NbCr2Si (Ama2, No. 40) by AM05 -> density of states within about 0.2 eV of the Fermi level 0.657 states/eV per atom
CrRh4 (I4/m, No. 87) by PBEsol+DMFT -> largest lasting moment of a d shell in the paramagnet 1.860 μB, largest instantaneous moment of a d shell 2.768 μB, mass enhancement of the quasiparticles 2.129
Sc2ZrAlC (P4/mmm, No. 123) by rev-vdW-DF2 (remark: doubtful: it includes the strain energy of another functional's geometry) -> energy of formation -0.66 eV/atom
YZrSnC (P-3m1), on the lattice of ScZrSnC by r²SCAN -> mean distance to the nearest neighbour 2.502 Å, mean distance from the Y site to its 3 nearest neighbours 2.369 Å
Zr2TeSe6 (C2/m, No. 12) by vdW-DF-cx -> hole mass (harmonic mean over directions) 0.694 m_e
MoNbCN (P21/m, No. 11) by r2SCAN+D3(BJ)-ATM -> energy of formation -0.56 eV/atom
In4AlP3Sb2 (Imm2, No. 44), under an applied pressure of 2 GPa by PBEsol (remark: without LO-TO splitting) -> top optical phonon 375 cm-1
BaCuInSi2 (I-4m2, No. 119) by PBEsol -> volume 20.9 Å³/atom
Sr5S4Se (C2/m, No. 12) by AM05 (remark: doubtful: it includes the strain energy of another functional's geometry) -> energy of formation -2.07 eV/atom
Gd3NiAg2 (P4/mmm, No. 123) by HSE06 -> calculated band gap 0.00 eV
TiZr2S2Se4 (C2/m, No. 12), +2.25% (010) biaxial strain, out-of-plane dimension fixed by rVV10 -> energy relative to the unstrained cell 6.414 meV/atom, mean in-plane stress, positive in tension 1.803 GPa
Ag4CuSi (P4/mmm, No. 123) by r2SCAN+SOC -> density of states within about 0.2 eV of the Fermi level 0.348 states/eV per atom